Simulation summary

amorphous phase of ZrSiO4, one triplet O2 molecule, at one cell's bottleneck, in a ring of 2 Zr, 3 Si and 5 O atoms, centred 1.89 Å from the nearest atom of the undisturbed glass, closest contact O to O 2.21 Å; rev-vdW-DF2 on r2SCAN+rVV10 geometries (remark: not checked against measurements; a learned potential made the glass; the search can miss sites where the gas takes an electron or reacts); permeation barrier (highest point on the lowest-barrier path through the glass, relative to the free gas) 2.12 eV; diffusion barrier (highest point on the lowest-barrier path through the glass, relative to the lowest-energy site) 1.81 eV
gaseous ZrH2, name: zirconium dihydride; ωB97M-V//ωB97X-D3(BJ); adiabatic electron affinity 0.70 eV
wurtzite AlN with In on 8.33% of the cation sites and Gd on 8.33% of the cation sites, stress-free, one quasi-random Al40In4Gd4N48 cell; r2SCAN+rVV10 (remark: this method missed its lab check); basal-plane high-frequency permittivity ε∞,11, 3 ∥ c 4.74; high-frequency dielectric constant parallel to the c axis 4.88
amorphous Ga-Zn oxide (Ga:Zn = 5:1), Ga atom (bonded to 4 O; to 5 O without the defect; 1.96 Å from the defect) at an O vacancy holding one H (charge +1; as H on metal; the missing O was bonded to 3 Ga; nearest metals Ga at 1.6 Å, Ga at 2.0 Å, Ga at 3.0 Å, Ga at 3.1 Å and Zn at 3.3 Å); r²SCAN (remark: such values missed their lab check; a learned potential made the glass; includes a lasting rearrangement of the glass); ⁷¹Ga QCC (C_Q) 12.8 MHz; electric field gradient asymmetry parameter 0.88
[Ge(C6H5O)(OH)5]²⁻ in aqueous solution, octahedral, singlet, ligand bound by 1 phenolic O; ligand, in any protonation state: phenolate; B3LYP-D4/C-PCM with no outer waters; O-H bond distance (most positive H) 0.967 Å; ZPE correction 420.0 kJ mol⁻¹; coordination number of Ge 6
wurtzite-structure AlN containing 8.33 at.% magnesium and 8.33 at.% zirconium relative to total cations, (0001) thin film, in-plane biaxial strain -3%, one Al40Mg4Zr4N48 quasirandom supercell, homogeneous ferroelectric switching along the path through the planar h-BN-like configuration; HSE06 on r2SCAN+rVV10 geometries; calculated band gap (at the transition state) 2.97 eV
alpha-CaF2, vanadium at an interstitial site, ground-state configuration along the migration path; GGA-PBEsol (remark: depends on the cell's size; not checked against measurements); relaxation volume at charge +2, Fermi level at the top of the valence band 21.2 Å^3; relaxation volume at charge +2, Fermi level at the bottom of the conduction band 42.8 Å^3
Ge on Ga's site with added H near the interface of Si3N4 on the polar faces of GaN, in the GaN, 3.2 Å away from interface 1 with Si3N4, gallium face (0001); r²SCAN (remark: one site in one model; the passivant doesn't stay bonded at the defect; its depth differs with its charge; not checked against measurements); dissociation energy for release of a free H atom, defect charge q = +1 in both initial and final states 0.73 eV
N1 Ta1 [P-62m], substitutional platinum impurity at the nitrogen site (PtN); RPBE on r2SCAN geometries (remark: not checked against measurements; may not be converged with the cell's size); solution energy of Pt relative to bulk Pt and N2 6.83 eV
amorphous In-Ga-Zn-O (In:Ga:Zn = 1:3:2), O atom (bonded to 1 In and 2 Ga; to 1 In, 2 Ga and 1 Zn without the defect; 2.08 Å from the defect) at an O vacancy (charge +2; the missing O was bonded to 3 Ga and 1 Zn; nearest metals Ga at 2.1 Å, Ga at 2.3 Å, Ga at 2.3 Å, Zn at 2.4 Å and Ga at 3.0 Å); HSE06 on r2SCAN geometries (remark: such values missed their lab check; a learned potential made the glass); ¹⁷O quadrupolar coupling constant C_Q 5.69 MHz
abstraction reaction Al(C2H5)3 + Cl → Al(CH3CH)(C2H5)2 + HCl in the gas phase; ωB97X-D3(BJ); C–H bond distance (reacting bond, first reactant) 1.11 Å; first-reactant Mayer bond order for the C–H bond that undergoes reaction 0.90; atomic charge of Al in the first reactant from Hirshfeld population analysis 0.57 e; Hirshfeld charge of the reaction-site C atom in the first reactant -0.26 e
exit-channel complex of the gas-phase protolysis V(N(CH3)2)4 + CH3OH ⟶ V(N(CH3)2)3(CH3O) + HN(CH3)2, doublet state; PW6B95-D3(BJ)//ωB97X-D3(BJ) (remark: not checked against measurements); enthalpy relative to the separated reactants at 298 K -57.0 kJ mol⁻¹
AlSb (F-43m) with Mg on 3.12% of the Al sites (5.4×10²⁰ cm⁻³), periodic array of neutral dopants, at the undoped r2SCAN+rVV10 lattice; r²SCAN (remark: not checked against measurements); mean stress-free linear lattice strain 0.125 %; solute lattice expansion coefficient (linear strain per solute number density) 2.34 Å^3; calculated strain-induced band-gap shift (dopant lattice strain only) 0.005 eV
bare anatase-phase TiO2 (101) substrate, Cl atom (bonded to Ti of the surface) of reacted SiH2Cl2 (split into ClH2Si (on O and Ti) and Cl (on Ti)), adsorption density 0.86 nm⁻²; PBEsol ΔSCF on r2SCAN+rVV10 geometries (remark: its lab check passed, but had no case like this; other products may be lower); Cl 2p3/2 BE (vs. E_vac of the adsorbate-free surface, one-point calibration to experiment) 203.34 eV
gas-phase dissociative ionization e⁻ + YH(NMe2)2 → YH(NMe2)⁺ + NMe2 + 2 e⁻; ωB97M-V//ωB97X-D3(BJ) (remark: not checked against measurements); thermochemical threshold Eth(0 K) 9.24 eV
AbC AbC-stacked ZrSSe/ZrS2 heterobilayer with ZrSSe on top, ordered Se-Zr-S from the bottom, stacking sequence read from the bottom up, capital letters denote anions, lattice-matched by strain; rev-vdW-DF2 with spin-orbit coupling (remark: not checked against measurements); valence band maximum at the Γ point with respect to the top-surface vacuum level -5.839 eV; contribution of layer 1 from the bottom to the valence band maximum 0.00 %; contribution of layer 2 from the bottom to the valence band maximum 100 %; M-valley conduction band edge Ec relative to the vacuum level on the upper side -5.464 eV; CBM weight on layer 1 from the bottom 79 %; CBM weight on layer 2 from the bottom 21 %
the reaction TiF4* → TiF3* + F* on Al-terminated γ-TiAl(110) precovered with 17.5 Al per nm², 1.37 nm² cell; harmonic transition-state theory on RPBE//rev-vdW-DF2 (remark: the saddle has no imaginary mode on a rigid slab; may be too fast, as any rise to the separated fragments isn't counted); base-10 logarithm of the forward reaction rate constant in s⁻¹ at 200 °C 7.9; base-10 logarithm of the forward reaction rate constant in s⁻¹ at 300 °C 8.9; base-10 logarithm of the forward reaction rate constant in s⁻¹ at 400 °C 9.6; log10 of the reaction probability per incident gas molecule at 300 °C -4.6
monoclinic ZrO2 [P21/c], Sc on Zr's site next to interstitial H, charge -1, spin 1/2, about C1 symmetry, nucleus: O with 4 Zr at 2.14 to 2.29 Å, 2.21 Å from the atom with the most spin; PBEsol on HSE06 geometries (remark: this charge is never the stable one); isotropic part of the ¹⁷O hyperfine tensor 1.72 MHz; ¹⁷O anisotropic hfi parameter (A∥ − a)/2 -5.16 MHz; CQ(¹⁷O) -0.49 MHz; Voronoi spin population of the atom 0.058 electrons
amorphous In-Ga-Zn oxide (In:Ga:Zn = 1:1:2), Ga atom (neighbours O at 1.81, 1.82 and 1.86 Å; nearest metal Ga at 2.85 Å; 1.35 Å from the defect) at an O vacancy with one H 3.4 Å away (charge 0; as H on metal; the missing O was bonded to 2 Ga and 1 Zn; the metals nearest to the vacant site are Ga at 1.3 Å, Ga at 2.0 Å, Zn at 2.6 Å, Zn at 3.1 Å and Zn at 3.4 Å); r²SCAN (remark: a learned potential made the glass; this form is never the stable one in HSE06); integrated s spin density within the atom's PAW sphere 0.020 electrons; p spin population ρp inside the atom's PAW sphere 0.054 electrons; d-orbital spin population in the atom's PAW sphere 0.017 electrons
surface reaction cyclo[CCHCHCHCHCH](a) → CHCHCHCHCCH(a) on the Cu(111) facet; RPBE//rev-vdW-DF2; reaction barrier measured from the adsorbed reactant 2.95 eV
F⁻-induced cleavage of the Si-C bond of SiF3-CH2F in water (cluster model of an as-deposited or plasma-treated low-k film), with 3 extra explicit water molecules and 1 M etchant, via an associative route; ωB97M-V/C-PCM//B3LYP-D4 (remark: this method missed its lab check; the change with temperature is unreliable); log10 of the per-bond transition state theory rate in s⁻¹ at 80 °C in 1 M etchant -4.3
gas-phase ligand-exchange reaction SnH2(CH3)2 + BH3 → SnH3(CH3) + BH2CH3; transition-state theory with Eckart tunneling on ωB97M-V//ωB97X-D3(BJ) (remark: not checked against measurements); log10 k at 100 °C (high-pressure limit, k in cm³ molecule⁻¹ s⁻¹) -17.8; log10 k at 200 °C (high-pressure limit, k in cm³ molecule⁻¹ s⁻¹) -16.8; log10 k at 300 °C (high-pressure limit, k in cm³ molecule⁻¹ s⁻¹) -16.2; log10 k at 400 °C (high-pressure limit, k in cm³ molecule⁻¹ s⁻¹) -15.7
initially clean hexagonal La2O3(0001) slab in which 5.8 O nm⁻² have each been replaced by 2 F, reaction O(surface) + 2 HF(g) → 2 F(surface) + H2O(g), cell area 1.20 nm²; HSE06//r2SCAN+rVV10 (remark: not checked against measurements; a rebuilt layer, which a real surface needn't reach; the slab may be too thin); mean ΔE_rxn from zero up to this coverage -3.30 eV; mean reaction energy between 3.3 nm⁻² and this coverage -3.34 eV
Ge on Nb's site in amorphous NbN, mean over sites; r²SCAN (remark: not checked against measurements; a learned potential made the glass); substitutional formation energy referenced to bulk Ge and bulk Nb 2.92 eV
orthorhombic (Pca2_1) HfO2(111) ferroelectric capacitor with Ru(0001) electrodes at zero bias, 6 cation planes thick, hcp Ru strained to fit the film, abrupt single-domain model, polarization counted from cubic fluorite, with 1 O added for each outermost cation at its top interface, polarized away from the top interface, at the interface that the polarization points toward; r2SCAN+rVV10 (remark: not checked against measurements); O(film)–Ru(electrode) contacts per unit interface area 6.7 per nm²; shortest O(film)–Ru(electrode) distance 2.05 Å; average O(film)–Ru(electrode) bond length 2.09 Å; Hf(film)–Ru(electrode) contacts per unit interface area 31.2 per nm²; shortest Hf(film)–Ru(electrode) distance 2.99 Å; average Hf(film)–Ru(electrode) bond length 3.38 Å
elementary step CH3OH* → CH3O* + H* on EtCp-covered Ru(10-15) (1.8 EtCp nm⁻²), A = 1.69 nm²; r2SCAN+rVV10//rev-vdW-DF2 (remark: not checked against measurements); surface reaction energy ΔE, each adsorbate in its own cell -1.17 eV
amorphous In-Ga-Zn oxide (In:Ga:Zn = 4:2:3), H atom (neighbours In at 1.89 Å (which has 4 O), In at 1.91 Å (4 O); nearest O at 2.78 and 2.85 Å) at an O vacancy holding one H (charge 0; as H on metal; the missing O was bonded to 3 In; nearest metals In at 2.1 Å, In at 2.2 Å, In at 2.3 Å, Ga at 3.0 Å and Zn at 3.4 Å); HSE06 on r2SCAN geometries (remark: not checked against measurements; a learned potential made the glass; it may ionize in a larger cell; this form is never the stable one in HSE06); ¹H isotropic hyperfine coupling constant 20.6 MHz; ¹H HFCC (smallest-magnitude principal component) 17.5 MHz; ¹H hyperfine interaction along the principal axis of second-strongest coupling 18.2 MHz; principal ¹H hyperfine coupling constant of greatest magnitude 26.0 MHz
reaction Cu(dmap)2* + H* → Cu(dmap)* + Hdmap* on Al/Cu-terminated η2-CuAl(001) (axes b < c < a), Hdmap: 1-dimethylamino-2-propanol, dmap: 1-dimethylamino-2-propoxide; optB88-vdW//rev-vdW-DF2 (remark: the same calculation in rev-vdW-DF2 missed its lab check); E_act vs. separately adsorbed reactants 2.07 eV
Ru1 Ti1 [Pm-3m], lanthanum diffusing by the vacancy mechanism, substitutional on the Ti site, paired with V_Ti; RPBE on r2SCAN geometries (remark: the same calculation in r2SCAN missed its lab check; an upper bound); Q at fixed vacancy concentration 2.01 eV
ordered Ga0.25Al0.75P [P-43m], substitutional barium impurity at the gallium site (BaGa), alloy with ordered site occupancies; r²SCAN (remark: this charge state isn't settled); barium Bader net charge at a total defect charge of +1 1.30 e
amorphous In-Ga-O with In:Ga = 1:2, O atom (bonded to 1 In and 2 Ga; 2.87 Å from the defect) at interstitial H (charge +1; as a hydroxyl; nearest metals Ga at 2.2 Å, Ga at 2.4 Å, Ga at 2.7 Å, Ga at 2.7 Å and Ga at 2.8 Å); HSE06 on r2SCAN geometries (remark: such values missed their lab check; a learned potential made the glass; includes a lasting rearrangement of the glass); ¹⁷O quadrupolar coupling constant C_Q 5.40 MHz
inward transport of atomic oxygen at the NiAl (100) facet terminated by aluminum, 1.5 × 10¹⁴ O atoms/cm², migration from the most favorable site no deeper than 2.15 Å to the most favorable one 2.15–4.3 Å deep; rev-vdW-DF2 + harmonic transition-state theory (remark: not checked against measurements); common logarithm of the first-order rate constant (s⁻¹) at 200 °C 6.5; common logarithm of the first-order rate constant (s⁻¹) at 300 °C 7.6; common logarithm of the first-order rate constant (s⁻¹) at 400 °C 8.4